DFT results

Q: What does PBEsol give for cubic Ag2YLa in Fm-3m?
A: The density of states N(E) averaged over approximately E_F ± 0.2 eV is 0.877 states/eV per atom, the avg. Fermi velocity v_F is 3.293 10⁵ m/s, the G_VRH is 20.32 GPa, the VRH Young's modulus is 55.22 GPa, the C11 is 84.88 GPa and the C12 is 55.51 GPa.